1. Si(100)-(2×1):H with one H per dimer Si, ordered monolayer of the alkene C4H8 (Si-H* + R-CH=CH2 → Si-CH2CH2R*, R = ethyl), 3.38 molecules/nm², 2 per cell: rev-vdW-DF2 (remark: this kind of calculation missed its lab check) d_SAM (top uncoated-surface atom to top adsorbate atom, excl. H) 3.8 Å
2. aqueous-phase attack of the H2PO4⁻ ion that cleaves the Si–N bond of Si(NH2)2F-NHSiH3 (a cluster representing silicon nitride), 3 extra explicit H2O, [etchant] = 1 M, associative pathway: ωB97M-V/SMD//B3LYP-D4 (remark: this method missed its lab check; the change with temperature is unreliable; probably overstates the barrier, as another protonated group would leave first; rough, as its top isn't a saddle; ωB97M-V's Si-N barriers are far below those from measured etch rates) Gibbs free energy barrier at 80 °C (largest rise from the reactants or any preceding minimum) 48.0 kJ/mol, log10 of the reaction rate per bond in 1/s from the Eyring equation at 80 °C with 1 M etchant 5.8, Gibbs free energy barrier at 160 °C (largest rise from the reactants or any preceding minimum) 54.2 kJ/mol, log10 of the reaction rate per bond in 1/s from the Eyring equation at 160 °C with 1 M etchant 6.4
3. CuNbTe2 (P2_1/m), relaxed using the r2SCAN functional, b the shortest axis and c the longest: PBEsol + Boltzmann transport with a constant mean free path (remark: the same calculation in r2SCAN missed its lab check; so anisotropic that a polycrystal's value can lie far from the mean) apparent charge-carrier density from the modulus of the mean Hall constant at 295 K 7.34 ×10²² cm⁻³, μ_H/λ at 295 K (mean free path λ in nm) 0.222 cm²/Vs
4. Ni-substituting Cu at the [001] symmetric tilt Σ5 (310) grain boundary in CsCl-type NiAl, one solute per 0.78 nm² of boundary area: r2SCAN (remark: not checked against measurements; the host has moments that may be an artifact) Δ(2γ_int) per solute atom in the Rice-Wang model, solute at its most stable site on either fracture surface (negative = embrittling) -0.50 eV, W_sep(segregated) − W_sep(clean), solute at the lowest-energy site on either fracture surface -0.10 J/m², surface segregation energy from a substitutional site in bulk NiAl, solute at its most stable site on either fracture surface (negative if bound) -0.76 eV
5. aqueous cleavage of the Sn-O bond of Sn(OH)3-OZn(OH)(H2O)2 (a cluster model of an oxide of In, Ga, Zn or Sn, such as IGZO or ITO) by HF2⁻, 1 M etchant, 3 more waters treated explicitly, bond from the metal to the incoming group forms first: LC-ωPBE-D3(BJ)/SMD//B3LYP-D4 (remark: this method missed its lab check; includes the metal's uptake of water; the metal may hold too few waters; forms with a further bridge, which can be much lower, were left out) Gibbs free energy of association of the separated reactants into the reactant complex at 25 °C -75.0 kJ/mol, first transition-state free energy referenced to the reactants at infinite separation (tin–fluorine bond formation, 25 °C) -60.2 kJ/mol, G_rel of the 1st intermediate (intact bond, new metal-bound group other than H2O, T = 25 °C, referenced to separated reactants) -117.0 kJ/mol, free energy of intermediate 2, with the bond unbroken and a new non-aqua ligand on the metal centre, relative to the isolated reactants at 25 °C -74.2 kJ/mol, ΔG‡ for Sn-O bond cleavage via TS3 measured from the separated reactants at 25 °C -67.9 kJ/mol, product-complex free energy at 25 °C, referenced to the free reactants -114.6 kJ/mol
6. amorphous Si3N4 with 4.3 NH2 and 4.3 NH per nm², reaction N-H* + SiMe2(nBu)(NMe2) → N-SiMe2(nBu)* + HNMe2 (SiMe2(nBu)(NMe2) = butyl(dimethylamino)dimethylsilane), 2.33 nm² cell: rev-vdW-DF2//r2SCAN+rVV10 (remark: r2SCAN+rVV10 missed its lab check on barriers; its edge-sharing tetrahedra may be unusually reactive; one patch of a glass that a learned potential made; the slab has a lower form) activation barrier from the adsorbed state 1.29 eV, TS energy relative to separated reactants 0.54 eV
7. amorphous InGaZnO4 of low density (5.24 g/cm³), O atom (bonded to 2 In and 2 Zn; to 2 In and 1 Zn without the defect; 3.40 Å from the defect) at an O vacancy (charge +2; the missing O was bonded to 1 In, 1 Ga and 1 Zn; nearest metals Zn at 2.2 Å, Ga at 3.0 Å, Zn at 3.4 Å, In at 3.4 Å and Zn at 3.4 Å): HSE06 on r2SCAN geometries (remark: such values missed their lab check; a learned potential made the glass; the structure isn't a minimum in HSE06; includes a lasting rearrangement of the glass) oxygen-17 quadrupolar coupling C_Q 3.16 MHz
8. O vacancy with extra NH, near the a-HfO2/a-In2O3 interface, 5.4 Å deep in a-HfO2, measured from interface 1: HSE06 (remark: one site in one model; a metastable level; the passivant doesn't stay bonded at the defect; a nearby site is lower; a lower state of another sort isn't counted; includes a wider rearrangement of the stack; this method missed its lab check) E(+3/+2) − E_V, with E_V of amorphous In2O3 1.37 eV, E(+2/+1) − E_V, with E_V of amorphous In2O3 1.98 eV
9. Sn_Se defect in a free-standing 2H-MoSe2 monolayer: HSE06 (remark: a lower bound, as the guest's own compounds aren't counted; not checked against measurements) E_f(q = 0), Mo-rich, μ_Sn = μ(α-Sn) 1.62 eV, E_f(q = 0), Se-rich, μ_Sn = μ(α-Sn) 2.78 eV
10. bare Mo(110) slab, reaction Mo(C6H6)2 → C12H11Mo* + H* (by C-H scission) at a full inhibitor layer of bis(dimethylamino)dimethylsilane (bound by SiMe2(NMe2)2 → SiC6H17N2* + ½ H2; 2.0 per nm²), slab cell with a surface area of 1.54 nm²: r2SCAN+rVV10 (remark: not checked against measurements; a structure isn't fully relaxed; an unconfirmed saddle; the inhibitors move aside, over an unknown barrier) TS energy relative to separated reactants 1.20 eV, transition-state destabilization by the inhibitor (positive if raised), inhibited minus uninhibited surface at their respective best sites 4.55 eV
11. one Ir adatom on freestanding perfect 1H-WSe2 monolayer with the in-plane lattice expanded by 6% biaxially, transition state for permeation through the layer: r2SCAN+rVV10 deformation energy of the sheet 4.03 eV
12. solid In(acac)(Me)2, 2 formula units per primitive cell of the P-1 molecular crystal: PBE0-D4//rev-vdW-DF2 (remark: the same calculation in rev-vdW-DF2 missed its lab check on differences between like compounds) sublimation energy at 0 K without ZPE 92.3 kJ/mol, ΔH_sub(298 K) 86.0 kJ/mol, D4 contribution to ΔE_sub (static) 84.6 kJ/mol
13. 2H-WSe2 (P63/mmc), O on Se's site next to interstitial H, 2H polytype, at the measured lattice, charge -1, atom: O with 1 H at 1.00 Å and 3 W at 2.21 Å, part of the defect: HSE06 ΔSCF on r2SCAN geometries (remark: such values missed their lab check) O 1s core-level binding energy shift relative to substitutional O on the Se site in charge state 0 1.05 eV
14. bare Ru(0001) slab, reaction MoO2Cl2 → MoOCl2* + O* at a full inhibitor layer of 3-hexyne (bound by hexyne → C6H9* + ½ H2; 3.2 per nm²), less one molecule per cell,, 1.57 nm² periodic slab, gas held at 10 Pa: transition-state theory on optB88-vdW//r2SCAN+rVV10 (remark: not checked against measurements; from a constrained structure, not a true saddle; the product can fall back, so it assumes a further step that takes 1 s; with estimated vibrations) log10(r_net / s⁻¹) per site at 250 °C, competing reactions neglected -4.2, log10(r_net / s⁻¹) per site at 400 °C, competing reactions neglected -6.3, log10(r_net / s⁻¹) per site at 550 °C, competing reactions neglected -7.6
15. unimolecular gas-phase decomposition of Co(CO)(NO) to Co(CO) + NO: PBE0-D3(BJ)//ωB97X-D3(BJ) (remark: not checked against measurements) bond dissociation energy at 0 K 2.17 eV
16. Ir(111)-(2×2) with 0.25 ML of O in fcc sites, C atom (bonded to 3 H and Si; one of 3 alike) of intact adsorbed SiMe3(OMe), 0.98 nm⁻² coverage: RPBE ΔSCF on r2SCAN+rVV10 geometries (remark: not checked against measurements; a bond of the surface opens; the hole is probably overscreened in this small cell) core-level C 1s binding-energy shift (relative to C bonded to 3 H and Si in gaseous SiMe3(OMe), after adding the adsorbate-free surface's work function) 0.19 eV
17. gas-phase reaction AsH2(nPr) → AsH + C3H8: transition-state theory on r2SCAN-D4//PBE0-D3(BJ) (remark: not checked against measurements; the products need a change of spin) log10 of the high-pressure-limit rate constant in s⁻¹ at 200 °C -8.7, log10 of the high-pressure-limit rate constant in s⁻¹ at 300 °C -4.8, log10 of the high-pressure-limit rate constant in s⁻¹ at 400 °C -2.1
18. a-In-Ga-O (cation ratio In:Ga = 3:1), Ga atom (neighbours O at 1.81, 1.85, 1.86 and 1.86 Å; nearest metal Ga at 3.15 Å; 3.82 Å from the defect) at an O vacancy (charge +2; the missing O was bonded to 3 In and 1 Ga; nearest metals In at 2.4 Å, In at 2.4 Å, In at 2.7 Å, Ga at 3.0 Å and Ga at 3.5 Å): LAK ΔSCF on r2SCAN geometries (remark: not checked against measurements; a learned potential made the glass; includes a lasting rearrangement of the glass; without the cell's charged background, about 0.2 eV higher per unit of positive charge) Ga 2p core-level shift (CLS) from the mean Ga binding energy in the pristine film -0.64 eV
19. PF* + * → F* + P* on Co(0001), with * a surface site: rev-vdW-DF2 (remark: not checked against measurements) energy of reaction with all species adsorbed separately -0.13 eV
20. ZrO2, antipolar o-phase (Pbca), Y on 6.25% of cation sites, 1.56% of O sites vacant for charge compensation and another 3.12% of O sites vacant without compensation, σ = 0, single SQS configuration, Zr30Y2O61: r2SCAN (remark: not checked against measurements) smallest of the three pseudocubic lattice parameters 5.060 Å, median of the three pseudocubic lattice parameters 5.111 Å, length of the longest pseudocubic cell edge 5.269 Å
21. amorphous SiO2 with 4.1 OH per 100 Å² of surface, bis(ethylcyclopentadienyl)ruthenium adsorbed on a full inhibitor layer of 1,2,4-triazole (bound by triazole + OH* → C2H2N3* + H2O; 3.4 per nm²), less one molecule per cell,, slab cell with a surface area of 1.45 nm²: HSE06-D3(BJ)//r2SCAN+rVV10 (remark: not checked against measurements; one patch of a glass that a learned potential made; the slab has a lower form) ΔE_ads for the molecularly adsorbed state (negative = stable) -0.99 eV
22. molecular O2 trapped interstitially in an amorphous In/Ga/Zn oxide, In:Ga:Zn = 1:3:6, adjacent to a void, where the charge 0 state is a triplet O2 molecule with no metal bound to either O: HISS (remark: a learned potential made the glass; not checked against measurements, and a related check on crystals missed; one site in one model; includes a lasting rearrangement of the glass) correlation energy U 0.21 eV
23. monolayer of MoS2, then modified (S replaced by O: 2.9 per nm²), recoil ejection of MoO from the surface, kick along the outward normal to the group MoO as a whole with ligands that it shared with its neighbours, which has 4 Mo-S, 1 Mo-O and 2 O-Mo bonds to the surface and whose Mo lies 1.66 Å below the highest atom, 1.40 nm² cell at 0 K, one trajectory after a recoil of 19.29 eV: r2SCAN molecular dynamics largest displacement of any substrate atom when the MoO2 fragment breaks free of the surface 3.68 Å
24. Cu2O(100) with 5.6 bridging OH/nm² (model of native copper oxide), MoCl5 adsorbed on a full inhibitor layer of butylphosphonic acid (bound by BuPO3H2 + OH* → PC4H10O3* + H2O; 5.6 per nm²), slab cell with a surface area of 1.43 nm²: transition-state theory on r2SCAN+rVV10 (remark: not checked against measurements; the adsorbed precursor is ionized, so this holds only at about one per cell; with estimated vibrations) Arrhenius desorption activation energy of the intact molecule at 400 °C 0.71 eV, log₁₀ of the Arrhenius prefactor for desorption of the intact molecule, in s⁻¹, at 400 °C 16.5, decadic logarithm of the molecular desorption rate constant in s⁻¹ at 250 °C 9.7, decadic logarithm of the molecular desorption rate constant in s⁻¹ at 400 °C 11.2, decadic logarithm of the molecular desorption rate constant in s⁻¹ at 550 °C 12.2
25. the gas-phase ion-pair formation e⁻ + WOF → WF⁺ + O⁻ + e⁻: ωB97M-V//ωB97X-D3(BJ) (remark: not checked against measurements) thermochemical threshold at 0 K 14.13 eV
26. amorphous Al2O3 with 7.2 OH per nm², HfCl4 adsorbed, 1.11 nm² cell, gas at 10 Pa: transition-state theory on HSE06-D3(BJ)//r2SCAN+rVV10 (remark: not checked against measurements; includes a surface proton's move; one patch of a glass that a learned potential made; the slab has a lower form) common logarithm of the fraction of sites occupied by the intact molecule at equilibrium at 250 °C, disregarding reactions 0.0
27. the reaction AlHF2* → AlF2* + H* on Al/Ir-terminated IrAl(110): harmonic transition-state theory on r2SCAN+rVV10//rev-vdW-DF2 (remark: the same calculation in rev-vdW-DF2 missed its lab check on barriers; a bond is so stretched that an adsorbate may be little more than its pieces) log10 of the rate constant of the forward reaction in s⁻¹ at 200 °C 11.3, log10 of the rate constant of the forward reaction in s⁻¹ at 300 °C 11.7, log10 of the rate constant of the forward reaction in s⁻¹ at 400 °C 11.9
28. gaseous V(NEtMe), name: (ethylmethylamido)vanadium: PBE0-D3(BJ)//ωB97X-D3(BJ) (remark: the triplet is spin-contaminated, so the true gap may differ much) electronic energy of the triplet state with respect to the quintet state 0.68 eV
29. interstitial O in amorphous Ga-Zn oxide (Ga:Zn = 1:2), at a site where it rests at charge 0 as a peroxide ion, with O bonded to Ga at 1.89 Å, Zn at 1.98 Å, and O bonded to Zn at 1.96 Å, Zn at 1.98 Å, Fermi level at the conduction band minimum, against ½O2: HISS (remark: a learned potential made the glass; not checked against measurements, and a related check on crystals missed; one site in one model) energy of formation for charge state 0 0.57 eV, energy of formation for charge state -2 -2.76 eV
30. the gas-phase silylation MoOCl4 + SiH2Cl2 → MoO(SiHCl2)Cl3 + HCl: ωB97X-D3(BJ) entropy of reaction at 298 K and 1 bar -8.6 J/(mol K), ΔZPE of reaction -4.6 kJ/mol
31. amorphous HfO2 with 6.7 OH per 100 Å² of surface, reaction O-H* + Ru(EtCp)2 → O-Ru(EtCp)* + EtCpH (Ru(EtCp)2 = bis(ethylcyclopentadienyl)ruthenium) at a full inhibitor layer of bis(dimethylamino)dimethylsilane (bound by SiMe2(NMe2)2 + H* → SiC4H12N* + C2H7N; 1.7 per nm²), slab cell with a surface area of 1.19 nm²: rev-vdW-DF2//r2SCAN+rVV10 (remark: not checked against measurements; a surface atom is drawn up, over an unknown barrier; one patch of a glass that a learned potential made) reaction energy from the separated reactants to the adsorbed products 2.42 eV
32. [Co(H2O)6]²⁺ + C5H10NO2S⁻ = [Co(C5H10NO2S)(H2O)3]⁺ + 3 H2O (aqueous), ligand, in any protonation state: L-methioninate: ωB97M-V/SMD//B3LYP-D4 with 12 explicit outer waters (remark: this method missed its lab check; the method's mean absolute error on like measurements is 1.8 log units) log10 of the complex formation constant at 25 °C 9.6, ΔG° of reaction at 25 °C -54.7 kJ/mol